Calculated properties

r2SCAN+rVV10 predicts that C₂₆H₃₂Cl₂MnN₄O₂ (P1̄, No. 2) has an electron mass (at 3° from a) of 2.3 m_e, an electron mass (at 10° from c) of 12 m_e and an electron mass (at 9° from the normal to the ac plane) of 27 m_e.
r2SCAN+U+rVV10 predicts that CaMnInBr5 (C2/c) has an electron mass (at 3° from [101]) of 0.87 m_e, an electron mass (at 9° from [10−1]) of 1.8 m_e and an electron mass (along b) of 4.2 m_e.
r²SCAN predicts that CaP3 (C2/m) has an electron mass (at 7° from a) of 0.19 m_e, an electron mass (along b) of 0.48 m_e and an electron mass (at 7° from the normal to the ab plane) of 1.1 m_e.
r2SCAN+U predicts that Ca₂MnNpO₆ (R3̄, No. 148) has an electron mass (in the ab plane) of 3.2 m_e and an electron mass (along c) of 2.8 m_e.
r2SCAN+rVV10 predicts that Zr₂BrCl₅ (Amm2, No. 38) has an electron mass (along c) of 1.8 m_e, an electron mass (along b) of 2.5 m_e and an electron mass (along a) of 6.6 m_e.
r²SCAN predicts that Li5SbS (P4/mmm) has an electron mass (in the ab plane) of 0.45 m_e and an electron mass (along c) of 0.50 m_e.
r²SCAN predicts that DyTmO2(CN2) (P3m1) has an electron mass (in the ab plane) of 0.59 m_e and an electron mass (along c) of 1.2 m_e.
r2SCAN+rVV10 gives C₁₀H₁₂O₄N₂ (P1̄, No. 2) an electron mass (at 15° from [110]) of 2.1 m_e, an electron mass (at 24° from a) of 4.6 m_e and an electron mass (at 2° from the normal to the ab plane) of 32 m_e.
r²SCAN predicts that vanadyl arsenate (VO(AsO₄)) (Pnma, No. 62) has an electron mass (along c) of 5.1 m_e, an electron mass (along b) of 6.0 m_e and an electron mass (along a) of 7.3 m_e.
r²SCAN predicts that Na₂TiO₂S (C2/c, No. 15) has an electron mass (at 19° from the normal to the ab plane) of 1.4 m_e, an electron mass (at 19° from a) of 5.8 m_e and an electron mass (along b) of 7.0 m_e.
r2SCAN+rVV10 predicts that BaSrBe₂Cl₈ (R3̄, No. 148) has an electron mass (in the ab plane) of 0.74 m_e and an electron mass (along c) of 2.1 m_e.
r²SCAN gives LiTbW₂O₈ (P2/c, No. 13) an electron mass (along b) of 3.6 m_e, an electron mass (at 2° from the normal to the bc plane) of 4.7 m_e and an electron mass (at 2° from c) of 12 m_e.
r2SCAN+rVV10 predicts that C₉H₆O₄Zn (P2₁/c, No. 14) has an electron mass (at 25° from [101]) of 3.2 m_e, an electron mass (at 32° from [10−1]) of 3.9 m_e and an electron mass (along b) of 6.2 m_e.
r2SCAN+U+rVV10 gives RbAg₂CrCl₈ (P1̄, No. 2) an electron mass (at 18° from the normal to the ab plane) of 6.6 m_e and an electron mass (at 20° from [1−10]) of 13 m_e.
r²SCAN predicts that LaNbO4 (P2/c) has an electron mass (at 40° from c) of 1.4 m_e, an electron mass (along b) of 2.5 m_e and an electron mass (at 40° from the normal to the bc plane) of 2.8 m_e.
r²SCAN predicts that Ho5O4(TeO3)2Cl3 (C2/m) has an electron mass (along b) of 0.55 m_e, an electron mass (along c) of 1.5 m_e and an electron mass (normal to the bc plane) of 37 m_e.